According to RPA@r²SCAN, cubic NaAgLiRhH₆ [F4̄3m] (remark: doubtful: the cell and its end members may not have kept one structure) has an E_mix (ref. Na₂LiRhH₆ and Ag₂LiRhH₆, both Fm3̄m) of 0.793 meV per atom.